DFT results

RPBE on r2SCAN+rVV10 geometries gives a wurtzite AlN(0001) capacitor with short-circuited Mo(110) electrodes (10 cation monolayers, single-domain state, abrupt contacts to body-centred cubic Mo strained onto the film) (remark: the same calculation in r2SCAN+rVV10 missed its lab check; includes any change in the interface's bonding) a ΔΦ<sub>B</sub> for electrons (P away from electrode − P toward electrode) of -0.62 eV.